Compound; System; Theory; Remark; Result
the aqueous equilibrium C3H4N2 ⇌ C3H3N2⁻ + H⁺; ligand, in any protonation state: pyrazole; r2SCAN-D4/SMD//B3LYP-D4 with 12 explicit outer waters; the method's mean absolute error on like measurements is 2.0 log units; pKa at 25 °C 11.1
the aqueous equilibrium [Co(C6H4O2)(H2O)4] ⇌ [Co(C6H4O2)(OH)(H2O)]⁻ + 2 H2O + H⁺; ligand, in any protonation state: catecholate; PBE0-D3(BJ)/SMD//B3LYP-D4 with 12 explicit outer waters; "the same calculation in ωB97M-V/SMD missed its lab check; the method's mean absolute error on like measurements is 2.2 log units"; pKa at 25 °C 10.7
the aqueous equilibrium C10H17N2O8⁺ ⇌ C10H16N2O8 + H⁺; ligand, in any protonation state: ethylenediaminetetraacetate; r2SCAN-D4/SMD//B3LYP-D4 with 12 explicit outer waters; the method's mean absolute error on like measurements is 2.0 log units; pKa at 25 °C 2.5
loss of H⁺ from [Ru(SO4)(H2O)5]⁺ to give [Ru(SO4)(OH)(H2O)4] in water; ligand, in any protonation state: sulfate; PBE0-D3(BJ)/SMD//B3LYP-D4 with 12 explicit outer waters; "the same calculation in ωB97M-V/SMD missed its lab check; the method's mean absolute error on like measurements is 2.2 log units; a structure keeps a stray imaginary mode"; pKa at 25 °C 2.9
the aqueous equilibrium [LaF3(H2O)5] ⇌ [LaF3(OH)(H2O)3]⁻ + H2O + H⁺; -; r2SCAN-D4/SMD//B3LYP-D4 with 12 explicit outer waters; "the same calculation in ωB97M-V/SMD missed its lab check; the method's mean absolute error on like measurements is 2.6 log units"; pKa at 25 °C 11.5
reaction [MnF(H2O)5]²⁺ ⇌ [MnF(OH)(H2O)4]⁺ + H⁺ in aqueous solution; -; LC-ωPBE-D3(BJ)/SMD//B3LYP-D4 with no outer waters and a literature proton hydration energy; "the same calculation in ωB97M-V/SMD missed its lab check; the method's mean absolute error on like measurements is 4.1 log units"; pKa at 25 °C -4.4
reaction [FeCl(H2O)5]²⁺ ⇌ [FeCl(OH)(H2O)4]⁺ + H⁺ in aqueous solution; -; ωB97M-V/SMD//B3LYP-D4 with no outer waters and a literature proton hydration energy; "this method missed its lab check; the method's mean absolute error on like measurements is 4.1 log units"; "pKa at 25 °C -4.7; standard Gibbs energy of reaction at 25 °C -26.7 kJ/mol"
the aqueous equilibrium C6H8NO6⁻ ⇌ C6H7NO6²⁻ + H⁺; ligand, in any protonation state: nitrilotriacetate; r2SCAN-D4/SMD//B3LYP-D4 with no outer waters and a literature proton hydration energy; "the same calculation in ωB97M-V/SMD missed its lab check; the method's mean absolute error on like measurements is 3.4 log units"; pKa at 25 °C 4.0
the aqueous equilibrium [CuF2(H2O)4] ⇌ [CuF2(OH)(H2O)2]⁻ + H2O + H⁺; -; ωB97M-V/SMD//B3LYP-D4 with 12 explicit outer waters; "this method missed its lab check; the method's mean absolute error on like measurements is 1.6 log units; a structure keeps a stray imaginary mode"; "pKa at 25 °C 7.7; standard Gibbs energy of reaction at 25 °C 43.7 kJ/mol"
reaction [Ge(C6H4O2)(OH)2(H2O)](aq) ⇌ [Ge(C6H4O2)(OH)3]⁻(aq) + H⁺(aq); ligand, in any protonation state: catecholate; ωB97M-V/SMD//B3LYP-D4 with no outer waters and a literature proton hydration energy; "this method missed its lab check; the method's mean absolute error on like measurements is 4.1 log units"; "pKa at 25 °C -0.2; standard Gibbs energy of reaction at 25 °C -1.1 kJ/mol"
reaction [WO(O2)2(H2O)2](aq) ⇌ [WO(O2)2(OH)(H2O)]⁻(aq) + H⁺(aq); ligand, in any protonation state: peroxide; ωB97M-V/SMD//B3LYP-D4 with 12 explicit outer waters plus a DLPNO-CCSD(T) correction found without them; "the same calculation in ωB97M-V/SMD missed its lab check; the method's mean absolute error on like measurements is 1.9 log units"; pKa at 25 °C 0.2
the aqueous equilibrium [RuF5(H2O)]²⁻ ⇌ [RuF5(OH)]³⁻ + H⁺; -; PBE0-D3(BJ)/SMD//B3LYP-D4 with no outer waters and a literature proton hydration energy; "the same calculation in ωB97M-V/SMD missed its lab check; the method's mean absolute error on like measurements is 4.1 log units"; pKa at 25 °C 16.0
[Y(OH)3(H2O)4] = [Y(OH)4(H2O)2]⁻ + H2O + H⁺ in water; -; r2SCAN-D4/SMD//B3LYP-D4 with no outer waters and a literature proton hydration energy; "the same calculation in ωB97M-V/SMD missed its lab check; the method's mean absolute error on like measurements is 4.0 log units"; pKa at 25 °C 12.6
reaction [YF(H2O)7]²⁺ ⇌ [YF(OH)(H2O)6]⁺ + H⁺ in aqueous solution; -; ωB97M-V/SMD//B3LYP-D4 with 12 explicit outer waters; "this method missed its lab check; the method's mean absolute error on like measurements is 1.6 log units"; "pKa at 25 °C 6.9; standard Gibbs energy of reaction at 25 °C 39.2 kJ/mol"
the aqueous equilibrium [Cr(NH3)2(H2O)4]³⁺ ⇌ [Cr(NH3)2(OH)(H2O)3]²⁺ + H⁺; -; r2SCAN-D4/SMD//B3LYP-D4 with 12 explicit outer waters; "the same calculation in ωB97M-V/SMD missed its lab check; the method's mean absolute error on like measurements is 2.6 log units"; pKa at 25 °C 2.3
reaction [Fe(C2H3O2)(H2O)5]²⁺ ⇌ [Fe(C2H3O2)(OH)(H2O)4]⁺ + H⁺ in aqueous solution; ligand, in any protonation state: acetate; ωB97M-V/SMD//B3LYP-D4 with no outer waters and a literature proton hydration energy; "this method missed its lab check; the method's mean absolute error on like measurements is 4.1 log units"; "pKa at 25 °C -3.1; standard Gibbs energy of reaction at 25 °C -17.6 kJ/mol"
the aqueous equilibrium [Ce(NH3)(H2O)8]³⁺ ⇌ [Ce(NH3)(OH)(H2O)6]²⁺ + H2O + H⁺; -; r2SCAN-D4/SMD//B3LYP-D4 with 12 explicit outer waters; "the same calculation in ωB97M-V/SMD missed its lab check; the method's mean absolute error on like measurements is 2.6 log units; Ce's f orbital was held fixed, which can move it by several kJ/mol"; pKa at 25 °C 7.4
the aqueous equilibrium [GeCl3(OH)] + H2O ⇌ [GeCl3(OH)2]⁻ + H⁺; -; PBE0-D3(BJ)/SMD//B3LYP-D4 with no outer waters and a literature proton hydration energy; "the same calculation in ωB97M-V/SMD missed its lab check; the method's mean absolute error on like measurements is 4.1 log units"; pKa at 25 °C 1.3
reaction [WO2(H2PO4)(OH)(H2O)2](aq) ⇌ [WO2(HPO4)(OH)(H2O)2]⁻(aq) + H⁺(aq); ligand, in any protonation state: phosphate; ωB97M-V/SMD//B3LYP-D4 with 12 explicit outer waters plus a DLPNO-CCSD(T) correction found without them; "the same calculation in ωB97M-V/SMD missed its lab check; the method's mean absolute error on like measurements is 1.9 log units"; pKa at 25 °C 0.8
reaction [SiF2(OH)2] + H2O ⇌ [SiF2(OH)3]⁻ + H⁺ in aqueous solution; -; r2SCAN-D4/SMD//B3LYP-D4 with no outer waters and a literature proton hydration energy; "the same calculation in ωB97M-V/SMD missed its lab check; the method's mean absolute error on like measurements is 4.0 log units"; pKa at 25 °C 4.0
the aqueous equilibrium [SbF3(OH)]⁻ + H2O ⇌ [SbF3(OH)2]²⁻ + H⁺; -; ωB97M-V/SMD//B3LYP-D4 with no outer waters and a literature proton hydration energy; "this method missed its lab check; the method's mean absolute error on like measurements is 4.1 log units"; "pKa at 25 °C 18.5; standard Gibbs energy of reaction at 25 °C 105.7 kJ/mol"
[Si(C6H5O2)2(OH)2] = [Si(C6H4O2)2(OH)]⁻ + H2O + H⁺ in water; ligand, in any protonation state: catecholate; r2SCAN-D4/SMD//B3LYP-D4 with no outer waters and a literature proton hydration energy; "the same calculation in ωB97M-V/SMD missed its lab check; the method's mean absolute error on like measurements is 4.0 log units"; pKa at 25 °C -2.9
reaction [IrCl(H2O)5]²⁺ ⇌ [IrCl(OH)(H2O)4]⁺ + H⁺ in aqueous solution; -; ωB97M-V/SMD//B3LYP-D4 with 12 explicit outer waters; "this method missed its lab check; the method's mean absolute error on like measurements is 1.6 log units"; "pKa at 25 °C 3.8; standard Gibbs energy of reaction at 25 °C 21.7 kJ/mol"
dissociation C6H9NO6 ⇌ C6H8NO6⁻ + H⁺ in water; ligand, in any protonation state: nitrilotriacetate; ωB97M-V/SMD//B3LYP-D4 with 12 explicit outer waters plus a DLPNO-CCSD(T) correction found without them; "the method's mean absolute error on like measurements is 1.0 log units; a structure keeps a stray imaginary mode"; pKa at 25 °C 1.7